Calculated properties

Crystal & Symmetry & Case & Functional & Remark & Surface formation energy with respect to the bulk and H$_{2}$ molecules [J/m^2] \\
\hline
SnGe & Pmma & (100) surface, 4.3 Å film, hydrogen-capped & LDA & doubtful: it includes the strain energy of another functional's geometry & 0.327 \\
Ge2Si & Imma & (100) surface, 5.9 Å film, hydrogen-capped & r2SCAN & - & 0.264 \\
germanium-IV & - & (110)-oriented surface, 4.9 Å slab, dangling bonds saturated with H & PBEsol+D3(BJ) & doubtful: it includes the strain energy of another functional's geometry & 0.601 \\
ordered Si$_{0.5}$Ge$_{0.5}$ & No. 156 & (11-20)-oriented surface, 6.0 Å slab, dangling bonds saturated with H & PBE & - & 0.221 \\